Formula	Space group	Case	Functional	Remark	Result
Sc2AlN3	Immm, no. 71	-	DFT (r2SCAN)	-	directionally averaged hole effective mass (harmonic mean) 0.402 m₀
TiSiN2O	Cc, no. 9	-	DFT (PBEsol)	doubtful	directionally averaged hole effective mass (harmonic mean) 2.247 m₀
Ti5SiN8	F-43m, no. 216	-	mBJ	-	directionally averaged hole effective mass (harmonic mean) 0.809 m₀
GaAl2P3	C222	-2% biaxial strain in the (010) plane	DFT (LDA)	-	directionally averaged hole effective mass (harmonic mean) 0.294 m₀
InGaScAlO6	Cm, no. 8	ε_biax = +1.5% in the (001) plane	mBJ	doubtful	directionally averaged hole effective mass (harmonic mean) 3.140 m₀
vacancy-ordered double perovskite cesium tellurium chloride	-	-1.5% [110] uniaxial strain, lateral dimensions fixed	DFT (PBEsol)	doubtful	directionally averaged hole effective mass (harmonic mean) 1.984 m₀
scandium niobate	I-4m2, no. 119	-	DFT (PBEsol)	-	directionally averaged hole effective mass (harmonic mean) 1.847 m₀
MgScGaO4	R3m	+4.5% uniaxial strain along [0001]	DFT (PBE)	doubtful	directionally averaged hole effective mass (harmonic mean) 2.756 m₀
ordered Hf0.75Zr0.25O2	P-4m2, no. 115	P = 12 GPa	DFT (PBEsol)	-	directionally averaged hole effective mass (harmonic mean) 1.114 m₀
PZT 50/50	P4/mmm, no. 123	-	DFT (PBEsol)	doubtful: the differences between the cells may be largely numerical noise or rounding	directionally averaged hole effective mass (harmonic mean) 0.427 m₀
Pb6SSe3Te2	Pm	-	LAK	doubtful	directionally averaged hole effective mass (harmonic mean) 0.134 m₀
InGa4YN6	P3m1, no. 156	ε_biax = -1.5% in the (0001) plane	WC	-	directionally averaged hole effective mass (harmonic mean) 0.582 m₀
InSbOF5	C2/m, no. 12	-	DFT (PBEsol)	doubtful	directionally averaged hole effective mass (harmonic mean) 2.042 m₀
ordered GaP0.25As0.75	Pc, no. 7	ε_biax = +1% in the (010) plane	DFT (r2SCAN)	-	directionally averaged hole effective mass (harmonic mean) 0.146 m₀
ordered Ge0.375Si0.625	Cm, no. 8	-	GFN1-xTB (tight binding)	doubtful: the gap is so narrow that the bands may be inverted	directionally averaged hole effective mass (harmonic mean) 0.221 m₀
Sn2SbS2Br3	Cmc2_1, no. 36	-	DFT (PBE)	-	directionally averaged hole effective mass (harmonic mean) 1.922 m₀
CdAl2SiO6	P-3m1, no. 164	-	PBE+D3(BJ)	-	directionally averaged hole effective mass (harmonic mean) 1.337 m₀
ordered Ge0.125Si0.875C	R3m, no. 160	-	DFT (PBE)	-	directionally averaged hole effective mass (harmonic mean) 0.670 m₀
ordered Sr0.5Ca0.5O	P-6m2, no. 187	+2% axial strain in the [1-100] direction	DFT (PBEsol)	-	directionally averaged hole effective mass (harmonic mean) 0.781 m₀; elastic strain energy 2.425 meV/atom; tension-positive uniaxial stress 2.739 GPa
Ba2CaAs2	Cmc21	+1.2% biaxial strain in the (001) plane	DFT (PBEsol)	-	directionally averaged hole effective mass (harmonic mean) 0.482 m₀; elastic strain energy 1.638 meV/atom; avg. in-plane stress (+ = tension) 0.626 GPa
lanthanum yttrium oxide	P3m1, no. 156	+4.5% (10-10) biaxial strain, out-of-plane dimension fixed	mBJ	doubtful	directionally averaged hole effective mass (harmonic mean) 1.792 m₀
ordered Ga0.8Al0.2P	R3m, no. 160	ε_biax = -1.5% in the (0001) plane	DFT (LDA)	-	directionally averaged hole effective mass (harmonic mean) 0.241 m₀; elastic strain energy 6.024 meV/atom; avg. in-plane stress (+ = tension) -3.216 GPa
SrAl2HfO6	R32, no. 155	-	optB88-vdW	doubtful	directionally averaged hole effective mass (harmonic mean) 2.012 m₀
lead indium tantalate	P4/mmm, no. 123	-	vdW-DF-cx	doubtful	directionally averaged hole effective mass (harmonic mean) 0.668 m₀